First-principles data

Calculations on AlCl₃ on unpassivated GaN(10-10) (associative (non-dissociative) adsorption at 1.01 nm⁻²) with r2SCAN+rVV10 (remark: at best metastable, as a reacted form is lower in r2SCAN+rVV10) yield a shortest bond from adsorbate Al to surface Ga of 2.53 Å, a shortest bond from adsorbate Cl to surface Ga of 2.37 Å, a shortest bond from adsorbate Al to surface N of 2.02 Å and a largest change in Al-Cl bond length on adsorption of 0.335 Å.